{"compound": "Si2GeO6", "space_group": "C222, orthorhombic", "method": "DFT (LDA)", "remark": "doubtful: it includes the strain energy of another functional's geometry", "mixing energy relative to SiO2 and GeO2 in the P6222 structure [meV per atom]": 2.674}